Q: What does transition-state theory on rev-vdW-DF2//r2SCAN+rVV10 give for the reaction SiH4(g) → SiH3* + H* (dissociative adsorption; SiH3 goes to the Ge atom and H to the Si atom) at neighbouring atoms of two dimers in one row (bare Si and bare Ge) on clean Si(001)-2×1 (2.36 nm² cell) (remark: r2SCAN+rVV10 missed its lab check on barriers; a state with two lone dangling bonds may have a lower, spin-polarized form)?
A: The log10 of the rate of crossing the barrier in s⁻¹ (from the gas at 1 Torr, per free site, 400 °C) is 1.4, the log10 of the rate of crossing the barrier in s⁻¹ (from the gas at 1 Torr, per free site, 600 °C) is 1.8, the log10 of the rate of crossing the barrier in s⁻¹ (from the gas at 1 Torr, per free site, 800 °C) is 2.1, the log10 of the rate of crossing the barrier in s⁻¹ (from the gas at 1 Torr, per free site, 1000 °C) is 2.4, the log10 of the rate constant of crossing the barrier in s⁻¹ (from the adsorbed state, 400 °C) is 8.7 and the log10 of the rate constant of crossing the barrier in s⁻¹ (from the adsorbed state, 600 °C) is 9.5.

Q: What does transition-state theory on HSE06-D3(BJ)//r2SCAN+rVV10 give for the etch step (*O)2SiF(OH) + HF(g) → (*O)SiF2(OH) + *OH (HF breaking the Si-O back bond) on hydroxylated α-quartz SiO2(0001) with 9.7 geminal silanols per nm² (1.44 nm² cell) (remark: r2SCAN+rVV10 missed its lab check on barriers)?
A: The log10 of the rate of crossing the barrier in s⁻¹ (from the gas at 1 Torr, per free site, 25 °C) is -18.5, the log10 of the rate of crossing the barrier in s⁻¹ (from the gas at 1 Torr, per free site, 250 °C) is -9.5, the log10 of the rate of crossing the barrier in s⁻¹ (from the gas at 1 Torr, per free site, 600 °C) is -4.6, the log10 of the rate constant of crossing the barrier in s⁻¹ (from the adsorbed state, 25 °C) is -16.4, the log10 of the rate constant of crossing the barrier in s⁻¹ (from the adsorbed state, 250 °C) is -4.0 and the log10 of the rate constant of crossing the barrier in s⁻¹ (from the adsorbed state, 600 °C) is 2.6.

Task: estimate the transition-state theory on HSE06-D3(BJ)//r2SCAN+rVV10 with a ωB97M-V cluster correction result for the etch step (*Si)2(*SiF)SnF + HF(g) → (*Si)(*SiF)SnF2 + *SiH (HF breaking the Sn-Si back bond; Sn in place of the reacting Si atom) on Si(100)-(2×1), with one F on each dimer atom (1.18 nm² cell) (remark: r2SCAN+rVV10 missed its lab check on barriers).
Answer: log10 of the rate of crossing the barrier in s⁻¹ (from the gas at 1 Torr, per free site, 25 °C) -17.8, log10 of the rate of crossing the barrier in s⁻¹ (from the gas at 1 Torr, per free site, 250 °C) -8.9, log10 of the rate of crossing the barrier in s⁻¹ (from the gas at 1 Torr, per free site, 600 °C) -4.1, log10 of the rate constant of crossing the barrier in s⁻¹ (from the adsorbed state, 25 °C) -16.8, log10 of the rate constant of crossing the barrier in s⁻¹ (from the adsorbed state, 250 °C) -4.0 and log10 of the rate constant of crossing the barrier in s⁻¹ (from the adsorbed state, 600 °C) 2.8

Q: What does transition-state theory on r2SCAN+rVV10 give for the reaction SiH2Cl2(g) → SiHCl2* + H* (dissociative adsorption) at the two atoms of one dimer (bare Si and bare Si) on clean 2×1-reconstructed Si(001) surface with one P impurity just beneath the reaction site (2.36 nm² cell) (remark: this method missed its lab check on barriers)?
A: The log10 of the rate of crossing the barrier in s⁻¹ (from the gas at 1 Torr, per free site, 400 °C) is 2.1, the log10 of the rate of crossing the barrier in s⁻¹ (from the gas at 1 Torr, per free site, 600 °C) is 1.9, the log10 of the rate of crossing the barrier in s⁻¹ (from the gas at 1 Torr, per free site, 800 °C) is 1.9, the log10 of the rate of crossing the barrier in s⁻¹ (from the gas at 1 Torr, per free site, 1000 °C) is 1.9, the log10 of the rate constant of crossing the barrier in s⁻¹ (from the adsorbed state, 400 °C) is 10.4 and the log10 of the rate constant of crossing the barrier in s⁻¹ (from the adsorbed state, 600 °C) is 10.8.

Q: What does transition-state theory on HSE06-D3(BJ)//r2SCAN+rVV10 give for the reaction SiH4(g) + H* → SiH3* + H2(g) (exchange with a surface group; the molecule's H atom bonds to the surface group's H atom, and the rest of the molecule stays on the surface) at a surface P atom on H-covered GaP(001), 2×2 reconstructed (one H on each dimer, 1.18 nm² cell) (remark: not checked against measurements)?
A: The log10 of the rate of crossing the barrier in s⁻¹ (from the gas at 1 Torr, per free site, 400 °C) is -5.1, the log10 of the rate of crossing the barrier in s⁻¹ (from the gas at 1 Torr, per free site, 550 °C) is -3.6, the log10 of the rate of crossing the barrier in s⁻¹ (from the gas at 1 Torr, per free site, 700 °C) is -2.5, the log10 of the rate constant of crossing the barrier in s⁻¹ (from the adsorbed state, 400 °C) is 1.2, the log10 of the rate constant of crossing the barrier in s⁻¹ (from the adsorbed state, 550 °C) is 3.1 and the log10 of the rate constant of crossing the barrier in s⁻¹ (from the adsorbed state, 700 °C) is 4.4.

Q: What does transition-state theory on r2SCAN+rVV10 give for the reaction SiH4(g) → SiH3* + H* (dissociative adsorption) at the two atoms of one dimer (bare Si and bare Si) on clean Si(001)-2×1 with a single Sb atom at the nearest non-bonded equivalent surface site (2.36 nm² cell) (remark: this method missed its lab check on barriers)?
A: The log10 of the rate of crossing the barrier in s⁻¹ (from the gas at 1 Torr, per free site, 400 °C) is 3.4, the log10 of the rate of crossing the barrier in s⁻¹ (from the gas at 1 Torr, per free site, 600 °C) is 3.3, the log10 of the rate of crossing the barrier in s⁻¹ (from the gas at 1 Torr, per free site, 800 °C) is 3.3, the log10 of the rate of crossing the barrier in s⁻¹ (from the gas at 1 Torr, per free site, 1000 °C) is 3.3, the log10 of the rate constant of crossing the barrier in s⁻¹ (from the adsorbed state, 400 °C) is 10.4 and the log10 of the rate constant of crossing the barrier in s⁻¹ (from the adsorbed state, 600 °C) is 10.7.

Task: estimate the transition-state theory on ωB97M-V//r2SCAN+rVV10 with a CCSD(T) cluster correction result for the reaction Si3H8(g) + H* → SiH3* + Si2H6(g) (exchange with a surface group; the molecule's Si atom gives one of its own H atoms to the leaving group, and takes the surface's) at a surface Si atom on strained Si0.75Ge0.25(001)-(2×1):H, lattice-matched in plane to Si (strain −1.0%) (2.36 nm² cell) (remark: not checked against measurements; one random arrangement of the alloy).
Answer: log10 of the rate of crossing the barrier in s⁻¹ (from the gas at 1 Torr, per free site, 400 °C) -10.1, log10 of the rate of crossing the barrier in s⁻¹ (from the gas at 1 Torr, per free site, 600 °C) -7.4, log10 of the rate of crossing the barrier in s⁻¹ (from the gas at 1 Torr, per free site, 800 °C) -5.6, log10 of the rate of crossing the barrier in s⁻¹ (from the gas at 1 Torr, per free site, 1000 °C) -4.3, log10 of the rate constant of crossing the barrier in s⁻¹ (from the adsorbed state, 400 °C) -2.3 and log10 of the rate constant of crossing the barrier in s⁻¹ (from the adsorbed state, 600 °C) 1.3

Task: estimate the transition-state theory on RPBE//r2SCAN+rVV10 result for the etch step (*N)SiF3 + HCl(g) → *NH + SiClF3(g) (HCl breaking the last Si-N back bond; once the site has reacted with 2 HF) on amorphous Si3N4 slab bearing 4.3 NH2 and 4.3 NH per square nanometer of surface (at the Si that starts bonded to F at 1.58, F at 1.58, F at 1.58 and N at 1.67 Å, whose 1.67 Å bond breaks, 1.16 nm² cell) (remark: r2SCAN+rVV10 missed its lab check on barriers; its edge-sharing tetrahedra may be unusually reactive; one patch of a glass that a learned potential made; one site of one small amorphous model; the surface is metastable, as it has a lower form).
Answer: log10 of the rate of crossing the barrier in s⁻¹ (from the gas at 1 Torr, per free site, 25 °C) -13.5, log10 of the rate of crossing the barrier in s⁻¹ (from the gas at 1 Torr, per free site, 250 °C) -6.9 and log10 of the rate of crossing the barrier in s⁻¹ (from the gas at 1 Torr, per free site, 600 °C) -3.4

Task: estimate the transition-state theory on r2SCAN+rVV10 result for the ligand transfer F* + CCl4 → Cl* + CFCl3, which hands Cl to a top Al atom (originally bonded to 3 O and 3 F) on α-Al2O3(0001) slab with a fluorinated surface holding 15.3 F per nm² (1.37 nm² cell) (remark: this method missed its lab check on barriers; a lower path may exist; a surface atom is also pulled from its site; the products lie above the transition state).
Answer: log10 of the rate of crossing the barrier in s⁻¹ (from the gas at 1 Torr, per free site, 150 °C) -27.5, log10 of the rate of crossing the barrier in s⁻¹ (from the gas at 1 Torr, per free site, 250 °C) -21.6, log10 of the rate of crossing the barrier in s⁻¹ (from the gas at 1 Torr, per free site, 350 °C) -17.6, log10 of the rate constant of crossing the barrier in s⁻¹ (from the adsorbed state, 150 °C) -19.8, log10 of the rate constant of crossing the barrier in s⁻¹ (from the adsorbed state, 250 °C) -13.4 and log10 of the rate constant of crossing the barrier in s⁻¹ (from the adsorbed state, 350 °C) -9.1

Q: What does transition-state theory on r2SCAN+rVV10 give for the ligand transfer F* + GeCl4 → Cl* + GeFCl3, which hands Cl to a top In atom (originally bonded to 6 F) on InF3(01-12) (1.17 nm² cell) (remark: this method missed its lab check on barriers)?
A: The log10 of the rate of crossing the barrier in s⁻¹ (from the gas at 1 Torr, per free site, 150 °C) is 3.2, the log10 of the rate of crossing the barrier in s⁻¹ (from the gas at 1 Torr, per free site, 250 °C) is 2.8, the log10 of the rate of crossing the barrier in s⁻¹ (from the gas at 1 Torr, per free site, 350 °C) is 2.5, the log10 of the rate constant of crossing the barrier in s⁻¹ (from the adsorbed state, 150 °C) is 9.0, the log10 of the rate constant of crossing the barrier in s⁻¹ (from the adsorbed state, 250 °C) is 9.7 and the log10 of the rate constant of crossing the barrier in s⁻¹ (from the adsorbed state, 350 °C) is 10.2.

Task: estimate the transition-state theory on rev-vdW-DF2//r2SCAN+rVV10 result for the reaction PH3(g) → PH2* + H* (dissociative adsorption) at the two atoms of one dimer (bare Ge and bare Ge) on otherwise Cl-saturated Ge(001)(2×1) (2.56 nm² cell) (remark: r2SCAN+rVV10 missed its lab check on barriers).
Answer: log10 of the rate of crossing the barrier in s⁻¹ (from the gas at 1 Torr, per free site, 400 °C) 3.0, log10 of the rate of crossing the barrier in s⁻¹ (from the gas at 1 Torr, per free site, 500 °C) 2.9, log10 of the rate constant of crossing the barrier in s⁻¹ (from the adsorbed state, 300 °C) 3.0, log10 of the rate constant of crossing the barrier in s⁻¹ (from the adsorbed state, 400 °C) 4.4 and log10 of the rate constant of crossing the barrier in s⁻¹ (from the adsorbed state, 500 °C) 5.4

Task: estimate the transition-state theory on rev-vdW-DF2//r2SCAN+rVV10 result for the etch step *ZnF + HF(g) → *ZnF-F + H (on 1 O) (HF splitting its H-F bond) on fluorinated wurtzite ZnO(0001), with 5.6 bridging F per nm² (at a site with one O that starts bonded to Zn at 1.93, Zn at 1.93, Zn at 1.93 and Zn at 1.98 Å, 1.08 nm² cell) (remark: not checked against measurements; a barrierless path may exist; the polar slab has an unscreened field).
Answer: log10 of the rate of crossing the barrier in s⁻¹ (from the gas at 1 Torr, per free site, 250 °C) -0.5, log10 of the rate of crossing the barrier in s⁻¹ (from the gas at 1 Torr, per free site, 600 °C) 0.9, log10 of the rate constant of crossing the barrier in s⁻¹ (from the adsorbed state, 25 °C) -7.7, log10 of the rate constant of crossing the barrier in s⁻¹ (from the adsorbed state, 250 °C) 1.2 and log10 of the rate constant of crossing the barrier in s⁻¹ (from the adsorbed state, 600 °C) 6.0

Task: estimate the transition-state theory on HSE06-D3(BJ)//r2SCAN+rVV10 result for the etch step *HfBr + HBr(g) → *HfBr-Br + H (on 1 O) (HBr splitting its H-Br bond; once the site has reacted with 1 HBr) on bare amorphous HfO2 surface (1.19 nm² cell) (remark: not checked against measurements; a barrierless path may exist; a lower path may exist; one patch of a glass that a learned potential made).
Answer: log10 of the rate of crossing the barrier in s⁻¹ (from the gas at 1 Torr, per free site, 250 °C) 1.3, log10 of the rate of crossing the barrier in s⁻¹ (from the gas at 1 Torr, per free site, 600 °C) 1.4, log10 of the rate constant of crossing the barrier in s⁻¹ (from the adsorbed state, 25 °C) -1.0, log10 of the rate constant of crossing the barrier in s⁻¹ (from the adsorbed state, 250 °C) 4.4 and log10 of the rate constant of crossing the barrier in s⁻¹ (from the adsorbed state, 600 °C) 7.3

Q: What does transition-state theory on rev-vdW-DF2//r2SCAN+rVV10 give for the etch step (*C)3SiH + HF(g) → (*C)2SiHF + *CH (HF breaking the Si-C back bond) on 4H-SiC(0001), with one H on each top Si atom (0.98 nm² cell) (remark: r2SCAN+rVV10 missed its lab check on barriers; on the hexagonally stacked one of this polytype's two terraces)?
A: The log10 of the rate of crossing the barrier in s⁻¹ (from the gas at 1 Torr, per free site, 25 °C) is -32.9, the log10 of the rate of crossing the barrier in s⁻¹ (from the gas at 1 Torr, per free site, 250 °C) is -17.6, the log10 of the rate of crossing the barrier in s⁻¹ (from the gas at 1 Torr, per free site, 600 °C) is -9.4 and the log10 of the rate constant of crossing the barrier in s⁻¹ (from the adsorbed state, 25 °C) is -26.8.

Q: What does transition-state theory on rev-vdW-DF2//r2SCAN+rVV10 give for the reaction In(CH3)3(g) + NH2* → NH(In(CH3)2)* + CH4(g) (exchange with a surface group; the two bonds swap partners) at a surface Ga atom on otherwise unpassivated GaN(10-10) surface (a neighbouring N bears H, 1.32 nm² cell) (remark: not checked against measurements; a lower path may exist; other bonds change too)?
A: The log10 of the rate of crossing the barrier in s⁻¹ (from the gas at 1 Torr, per free site, 700 °C) is -2.3, the log10 of the rate of crossing the barrier in s⁻¹ (from the gas at 1 Torr, per free site, 900 °C) is -2.0 and the log10 of the rate of crossing the barrier in s⁻¹ (from the gas at 1 Torr, per free site, 1100 °C) is -1.8.

Task: estimate the transition-state theory on rev-vdW-DF2//r2SCAN+rVV10 result for the ligand transfer O* + BBr3 → O-BBr2* + Br*, which hands Br to a top Mo atom (originally bonded to 6 O) on bare alpha-MoO3(010) (1.29 nm² cell) (remark: not checked against measurements; a higher saddle may lie on the way; the saddle covers only a later part of the step; the slab may be too thin).
Answer: log10 of the rate of crossing the barrier in s⁻¹ (from the gas at 1 Torr, per free site, 150 °C) -3.1, log10 of the rate of crossing the barrier in s⁻¹ (from the gas at 1 Torr, per free site, 250 °C) -2.5 and log10 of the rate of crossing the barrier in s⁻¹ (from the gas at 1 Torr, per free site, 350 °C) -2.1

Q: What does transition-state theory on RPBE//r2SCAN+rVV10 give for the reaction N-AlMe(OiPr)* + H → N-AlMe* + iPrOH (ligand's removal by a hydrogen atom; following N-H* + AlMe2(OiPr) → N-AlMe(OiPr)* + CH4; the grafted Al is bonded to one N and one NH2 of the surface) on AlN(10-10), with one NH2 on each top Al and one H on each top N (0.93 nm² cell) (remark: not checked against measurements; the products lie above the transition state)?
A: The log10 of the rate of crossing the barrier in s⁻¹ (from the gas at 1 Torr, per free site, 100 °C) is -1.0, the log10 of the rate of crossing the barrier in s⁻¹ (from the gas at 1 Torr, per free site, 200 °C) is 0.2, the log10 of the rate of crossing the barrier in s⁻¹ (from the gas at 1 Torr, per free site, 300 °C) is 1.0 and the log10 of the rate of crossing the barrier in s⁻¹ (from the gas at 1 Torr, per free site, 400 °C) is 1.5.

Task: estimate the transition-state theory on rev-vdW-DF2//r2SCAN+rVV10 result for the ligand transfer F* + TiCl4 → Cl* + TiFCl3, which hands Cl to a top Zr atom (originally bonded to 5 F and 3 O) on fluorinated monoclinic ZrO2(-111) surface at a F coverage of 18.0 nm⁻² (1.33 nm² cell) (remark: r2SCAN+rVV10 missed its lab check on barriers; a higher saddle may lie on the way; a lower path may exist; the products lie above the transition state; the starting site has a lower form; the surface is metastable, as it has a lower form).
Answer: log10 of the rate of crossing the barrier in s⁻¹ (from the gas at 1 Torr, per free site, 150 °C) -1.9, log10 of the rate of crossing the barrier in s⁻¹ (from the gas at 1 Torr, per free site, 250 °C) -1.5, log10 of the rate of crossing the barrier in s⁻¹ (from the gas at 1 Torr, per free site, 350 °C) -1.2, log10 of the rate constant of crossing the barrier in s⁻¹ (from the adsorbed state, 150 °C) 6.1, log10 of the rate constant of crossing the barrier in s⁻¹ (from the adsorbed state, 250 °C) 7.5 and log10 of the rate constant of crossing the barrier in s⁻¹ (from the adsorbed state, 350 °C) 8.5